Computed values

formula & space group & case & functional & minimum In–P interatomic distance in charge state 0 [Å] & In displacement from the ideal lattice site, charge state 0 [Å] \\
\hline
ordered Ga$_{0.25}$Al$_{0.75}$P & P$\bar{4}$3m & gallium-site indium (In$_{Ga}$), chemically ordered alloy & DD-RSH-CAM & 2.50 & 0.00 \\